r2SCAN+rVV10//rev-vdW-DF2 predicts that the reaction Co(tmeda)Cl2* → Co(CH3N(CH2)CH2CH2N(CH3)CH3)Cl2* + H* on Co/Si-terminated CoSi(100) precovered with 5.1 CH3 per nm² (1.56 nm² cell, tmeda: tetramethylethylenediamine) (remark: the same calculation in rev-vdW-DF2 missed its lab check on clean surfaces' barriers; the energy of spin polarization is rev-vdW-DF2's; the barrier may be too low, as DFT didn't follow the whole path; the slab's lower magnetic state isn't used; may be off by tenths of an eV, from the treatment of spin) has an activation barrier from the adsorbed reactant of 1.78 eV.
BEEF-vdW on rev-vdW-DF2 geometries gives an ordered monolayer of the sulfonic acid C8H18O3S (R-SO3H → RSO3* + H*, R = octyl, H* on a surface anion) on clean hexagonal La2O3(0001) slab (remark: not checked against measurements; a small difference, which magnifies errors; at one density or more, includes a rearrangement of the surface) a reaction energy per added molecule (on going from 2.99 to 3.74 per nm², negative if favourable) of -2.7 eV and a reaction energy per added molecule (on going from 3.74 to 4.99 per nm², negative if favourable) of 1.5 eV.
rev-vdW-DF2 gives the reaction AlH3I* + ZrI3* → ZrHI3* + AlH2I* on Al-terminated D023-ZrAl3(110) a Al-H distance in the transition state (breaking bond) of 2.22 Å, a H-Zr distance in the transition state (forming bond) of 3.07 Å, a magnitude of the transition state's imaginary frequency (rigid slab) of 526 cm-1, a net Bader charge on the adsorbate in the transition state of -2.09 e and a zero-point correction to the forward barrier of -0.03 eV.
r2SCAN ΔSCF on r2SCAN+rVV10 geometries predicts that a Cl atom (in Cl4Ta; bonded to Ta; one of 2 alike) of reacted TaCl5 (split into Cl4Ta (on F, O and Zn) and Cl (on Zn)) on fluorinated wurtzite ZnO(10-10), with 11.9 F per nm² (coverage 0.75 per nm²) (remark: its lab check passed, but had no case like this; the surface is metastable, as it has a lower form; other products may be lower) has a core-level Cl 2p3/2 binding energy (from the vacuum level of the adsorbate-free surface, calibrated to one measured line) of 205.75 eV.
ωB97M-V//r2SCAN+rVV10 predicts that the reaction Ge-H* + MgCp2 → Ge-Mg(C5H5)* + CpH (ligand exchange on a hydrogen-ended surface) on Ge(100)-(2×1) with H-Ge-Ge-H surface dimers (periodic surface cell, 1.28 nm²) (remark: not checked against measurements) has an adsorption energy before reaction (negative if bound) of -0.59 eV, a reaction energy (from the separated reactants to the separated products) of 0.36 eV, a reaction energy (from the separated reactants to the adsorbed products, before desorption) of -0.18 eV and a desorption energy of the gaseous product of 0.53 eV.
HSE06 on r2SCAN+rVV10 geometries predicts that layered hexagonal (held flat) AlN with Zr on 6.25% of the cation sites and compensating vacancies on 2.08% of the cation sites (clamped to the wurtzite phase's (0001) plane at -2% biaxial strain, one quasi-random Al44Zr3N48 cell) (remark: not checked against measurements) has an energy relative to the wurtzite film of 464.9 meV per formula unit.
HSE06 predicts that Fe on Ga's site next to Sn on Ga's site in beta-Ga2O3 [C2/m] (in its lowest form at each charge) (remark: the supercell may bias an open shell's anisotropy; not checked against measurements) has a change in formation energy at a hydrostatic volume change of -1.5% (charge 0) of 183 meV, a change in formation energy at a hydrostatic volume change of +1.5% (charge 0) of -180 meV, a change in formation energy at -2% biaxial strain in the (001) plane (charge 0) of 358 meV, a change in formation energy at +2% biaxial strain in the (001) plane (charge 0) of -386 meV, a change in formation energy at -1% strain under uniaxial stress along [100] (charge 0) of 31 meV and a change in formation energy at +1% strain under uniaxial stress along [100] (charge 0) of -32 meV.
r2SCAN ΔSCF gives the scandium-tungsten pair (Sc_Hf–W_Hf) in monoclinic hafnium dioxide [P21/c] (charge +1, atom: W with 7 O at 1.86 to 2.21 Å, part of the defect) (remark: such values missed their lab check, which had only other elements) a core-level W 4f binding-energy shift (relative to W on Hf's site at charge +2) of -0.28 eV, an initial-state part of the W 4f shift (relative to W on Hf's site at charge +2) of -0.29 eV and a final-state (screening) part of the W 4f shift (relative to W on Hf's site at charge +2) of 0.01 eV.
rev-vdW-DF2//r2SCAN+rVV10 predicts that the reaction P(SiH3)3(g) → P(SiH3)2* + SiH3* (dissociative adsorption) at the two atoms of one dimer (bare Si and bare Si) on (2×1)-reconstructed Si(001) slab with the remaining surface sites capped by Cl atoms (slab area 2.36 nm² per cell) (remark: r2SCAN+rVV10 missed its lab check on barriers) has an activation barrier (from the adsorbed state) of 0.30 eV, a transition-state energy (relative to the separated reactants) of -1.06 eV, a reverse barrier of 1.05 eV and an overall barrier (largest rise from any state to a later one) of 0.30 eV.
HSE06 on r2SCAN geometries predicts that a Zn atom (bonded to 4 O; 3.85 Å from the defect) at an O vacancy (charge +2; the missing O was bonded to 4 Zn; nearest metals Zn at 1.8 Å, Zn at 1.9 Å, Zn at 2.0 Å, Zn at 2.1 Å and Zn at 3.0 Å) in amorphous In-Zn-O with In:Zn = 1:3 (remark: such values missed their lab check; a learned potential made the glass) has a quadrupole coupling C_Q of ⁶⁷Zn of -22.4 MHz.
DD-r2SCAN gives the germanium-vacancy pair (Ge_Al–v_O) in corundum (aluminium oxide) (total magnetization (μB): 0 for q = -1, 1 for q = -2) (remark: a lower electronic state was found; such values missed their lab check) a vertical emission energy if radiative (electron capture at charge -1) of 0.36 eV, a vertical photoionization energy (electron release from charge -2) of 4.21 eV, a vertical emission energy if radiative (hole capture at charge -2) of 5.94 eV and a vertical photoionization energy (hole release from charge -1) of 9.79 eV.
ωB97M-V//ωB97X-D3(BJ) predicts that the gas-phase ligand exchange Rh(Me-amd)(CO)2 + Si2H6 → RhH(CO)2 + CH3NC(CH3)N(CH3)SiH2SiH3 (Me-amd: N,N'-dimethylacetamidinate) (remark: not checked against measurements; the saddle lies below the separated products) has an activation enthalpy at 298 K (from separated reactants, singlet path) of 37.3 kJ/mol.
r2SCAN+rVV10 predicts that a single Ru adatom on Mn-substituted Ta(110) (Mn in 1/4 of the top layer) (remark: not checked against measurements; a lower route may have been missed; the clean slab's structure differs between functionals; the added element's arrangement is assumed) has a hopping diffusion barrier in the easiest direction of 0.872 eV.
HSE06 predicts that interstitial H (charge 0; as H on metal; nearest metals Zn at 1.7 Å, Zn at 1.8 Å, In at 2.3 Å, In at 2.7 Å and Zn at 3.5 Å) in amorphous In-Zn-O with In:Zn = 1:2 (remark: not checked against measurements; a learned potential made the glass) has an energy relative to the mean of the two neighbouring charge states (positive if this form is never stable, counting only the hydride at -1) of 2.17 eV.
TASK on r2SCAN geometries gives B-substituted GaAs (F-43m, 3.12% B occupancy on the Ga site, 6.9×10²⁰ cm⁻³) (periodic neutral impurities, r2SCAN lattice of the undoped host, spin-orbit coupling neglected) (remark: not checked against measurements) a dopant scattering potential for electrons (rms matrix element times cell volume, between states 0.96 Å⁻¹ apart and 0.42 eV from the band edge) of 100 eV Å³.
PBEsol ΔSCF on r2SCAN+rVV10 geometries predicts that an F atom (bonded to Ti; one of 2 alike) of intact adsorbed TiF4 on O-precovered Ru(0001) (0.25 ML, hcp sites, 2×2) (0.99 nm⁻² coverage) (remark: its lab check passed, but had no case like this; a bond of the surface opens) has a core-level F 1s binding energy (from the Fermi level, calibrated to one measured line) of 683.53 eV.
rev-vdW-DF2 gives H transfer from adsorbed COH to the Mo/Si-terminated tetragonal MoSi2(110) surface to give CO* and H* a O-H distance in the transition state (breaking bond) of 1.19 Å, a magnitude of the transition state's imaginary frequency (rigid slab) of 1168 cm-1, a net Bader charge on the adsorbate in the transition state of -0.54 e and a zero-point correction to the forward barrier of -0.18 eV.
PBE0-D3(BJ)/SMD//B3LYP-D4 predicts that the aqueous Zr(OH)3-OZr(OH)3 + HF2⁻ reaction (Zr–O cleavage, ZrO2 cluster model) (explicit solvation by 3 further H2O, 1 mol dm⁻³ etchant, mechanism in which the metal first coordinates the new ligand) (remark: this method missed its lab check; includes the metal's uptake of water; the metal may hold too few waters; forms with a further bridge, which can be much lower, were left out) has a Gibbs energy of the reactant complex relative to the separated reactants (25 °C) of -38.1 kJ/mol, a Gibbs energy of the first transition state relative to the separated reactants (Zr-F forms, 25 °C) of -16.8 kJ/mol, a Gibbs energy of the first intermediate relative to the separated reactants (with the bond whole and a new group other than water on the metal, 25 °C) of -83.1 kJ/mol, a Gibbs energy of the second transition state relative to the separated reactants (Zr-F forms, 25 °C) of -48.2 kJ/mol, a Gibbs energy of the second intermediate relative to the separated reactants (with the bond whole and a new group other than water on the metal, 25 °C) of -118.4 kJ/mol and a Gibbs energy of the third transition state relative to the separated reactants (Zr-O forms and Zr-O breaks, 25 °C) of -70.6 kJ/mol.
HSE06+D3(BJ)//r2SCAN+rVV10 gives a 2-atom Nb cluster on monolayer 1T-HfS2 (unreacted with the surface) (remark: the same calculation in r2SCAN+rVV10 missed its lab check; the program warned about an electronic state) an energy of the heaped or upright form less the flat-lying form of 2.65 eV.
LAK on r2SCAN geometries gives an H atom (of a hydroxyl; nearest O at 0.972 and 2.05 Å; its O has In at 2.19 Å (which has 5 O), In at 2.21 Å (6 O)) at interstitial H (charge +1; as a hydroxyl; nearest metals In at 2.4 Å, In at 2.6 Å, Ga at 2.8 Å, In at 2.8 Å and In at 3.0 Å) in amorphous In-Ga oxide (In:Ga = 3:1) (remark: such values missed their lab check, which had only other elements; a learned potential made the glass; includes a lasting rearrangement of the glass) a quadrupole coupling C_Q of ²H of 0.277 MHz and a field-gradient asymmetry η of 0.04.
PBEsol on r2SCAN geometries predicts that germanium diffusion via vacancies in tungsten monocarbide [P-6m2] (substituting for C, as a complex with a vacant C site) (remark: not checked against measurements; activation energies built on it missed their lab check) has a migration barrier (within the (001) plane) of 3.55 eV, a upper bound on the migration barrier (in all three dimensions) of 6.13 eV and a top of the highest hop in which the guest moves (above the lowest guest-vacancy pair) of 3.06 eV.
r2SCAN with a full core hole predicts that an O atom (neighbours Ga at 1.84 Å (which has 4 O), Zn at 2.05 Å (4 O), Zn at 2.14 Å (4 O), Zn at 2.21 Å (5 O)) in amorphous InGaZnO4 of low density (5.53 g/cm³) (defect-free, quenched sample 5, 1 eV broadening, energy scale calibrated to ZnO's measured peak) (remark: such values missed their lab check; a learned potential made the glass) has an onset of the O K-edge absorption (where the cross-section reaches 0.25 Mb) of 531.59 eV, a centroid of the O K-edge absorption (over 528 to 548 eV) of 538.32 eV and a peak energy of the O K-edge absorption (the only peak) of 534.2 eV.
r2SCAN+rVV10//rev-vdW-DF2 predicts that BH3* → BH2* + H* on Ir(211) precovered with 3.7 B/nm² (cell cross-section 1.09 nm^2) (remark: the same calculation in rev-vdW-DF2 missed its lab check on clean surfaces' barriers; no saddle was found on the path; the top lies below the separated reactants or products) has an energy of the proposed path's top relative to the gas-phase reactant of -3.27 eV.
r2SCAN+rVV10 predicts that cadmium-site antimony in zincblende cadmium(II) telluride [F-43m] has a distance from the Sb atom to its nearest neighbour, Te (charge 0) of 2.93 Å and a displacement of the Sb atom from the lattice site (charge 0) of 0.96 Å.
HSE06 ΔSCF predicts that a Si atom (bonded to 4 O at 1.59 to 1.63 Å; bonded to the added O; 4.3 Å into the amorphous SiO2 from the interface) at a Si dangling bond (backed by three O) with added OH (charge 0; 4.5 Å into the amorphous SiO2 from the interface) in a stack of SiO2/Si(110) interface (remark: atoms' shifts narrowly missed their lab check; one small model of the interface; the frozen core made Si's shifts 12% too large in test molecules; includes this model's interface dipole) has a core-level Si 2p binding-energy shift (relative to the mean line inside the Si without the defect) of 3.36 eV.
PBEsol on r2SCAN geometries predicts that dissolved Ir in VN [P-6m2] (rich limits set by the pure elements or spontaneous vacancies, ignoring other compounds) (remark: the same calculation in r2SCAN missed its lab check) has an equilibrium activation energy of diffusion by V vacancies, from its most stable site (V-rich) of 7.19 eV and an equilibrium activation energy of diffusion by V vacancies, from its most stable site (N-rich) of 4.43 eV.
r2SCAN predicts that an O atom (neighbours In at 2.16 Å (which has 5 O), In at 2.17 Å (5 O), In at 2.21 Å (5 O), In at 2.22 Å (6 O)) in In2O3 with an amorphous structure (quenched sample no. 6, free of defects) (remark: not checked against measurements; a learned potential made the glass) has an initial-state O 1s binding-energy shift (relative to its element's mean in the defect-free film) of 0.74 eV.
LAK with a full core hole on r2SCAN geometries gives an O atom (neighbours Ga at 1.81 Å (which has 4 O), Ga at 1.84 Å (5 O), Zn at 2.06 Å (4 O)) in amorphous Ga-Zn-O with Ga:Zn = 2:1 (defect-free, melt-quenched sample 8, broadened by 1 eV, energy scale aligned to the experimental peak of ZnO) (remark: not checked against measurements; a learned potential made the glass) a peak cross-section of the O K-edge absorption (1st of 2 peaks) of 1.12 Mb and a peak cross-section of the O K-edge absorption (2nd of 2 peaks) of 1.07 Mb.
HSE06 gives a fluorine interstitial defect in anosovite-type tritantalum pentanitride (chemical potentials referenced to the elemental phases) (remark: a lower state may be missing; the guest may have taken a host atom's site; an unsure finite-size correction; not checked against measurements) a formation energy with Fermi level at valence band top (charge +5) of -6.45 eV.
a mean-field microkinetic model on r2SCAN+rVV10//rev-vdW-DF2 (worse than guessing on published processes) predicts that thermal ALD of CoSi2 on Si-terminated CoSi2(111) using Co2(CO)8 and then SiH2I2 (doses: 10 Pa for 2 s then 100 Pa for 10 s, with 5 s purges) (remark: this model missed its lab check; growth from the precursor alone may be false; the model has no sink for the precursor's carbon, so any that stays limits growth; no growth of CoSi2; that may be false, as this functional puts deposition too far uphill) has a net Co growth per cycle (100 °C) of 0.00 atoms/nm² and a net Si growth per cycle (100 °C) of 0.00 atoms/nm².
HSE06 on r2SCAN geometries gives bulk InAs (F-43m) in which Sn substitutes for 6.25% of the As (N_Sn = 1.1×10²¹ cm⁻³) (ordered doping with neutral centers, lattice parameters constrained to undoped r2SCAN+rVV10 values, excluding spin-orbit coupling) (remark: not checked against measurements) a spectral weight kept by the unfolded band (at the Fermi surface) of 60 %, a share of the band on Sn (at the Fermi surface) of 18 % and a share of the band on the replaced atom before doping (at the Fermi surface) of 4.5 %.
RPBE ΔSCF on r2SCAN+rVV10 geometries predicts that a Cl atom (in Cl3Si; bonded to Si) of the adsorbed product of the step SiCl4 → SiCl3* + Cl* on clean W(110) surface (0.88 nm⁻² coverage) (remark: its lab check passed, but had no case like this; the product may have lower forms; a charge-transfer final state, so the main line may lie higher) has a core-level Cl 2p3/2 binding energy (from the Fermi level, calibrated to one measured line) of 199.06 eV.